Simulation summary

Formula, System, Method, Remark, out-of-plane IR intensity per cell [km/mol]
(101) surface of α-cristobalite SiO2 with 4.9 Q³ silanols/nm², "band of the Hf-O stretch of OH bonded to Hf (mixed with the Hf-O stretch of O bonded to Hf and Ti; Hf-O stretch of OH bonded to Hf and Ti; one mode per cell) at the reacting site after the step Hf-O-H* + TiCl4 → Hf-O-TiCl3* + HCl (earlier: HfCl4 binds at O-H and loses Cl as HCl, then H2O replaces the grafted group's Cl with OH, releasing HCl (three times)), cell area 1.6 nm²", rev-vdW-DF2, "not checked against measurements; the product may have lower forms; less sure, as it couples to atoms that were held", 0.5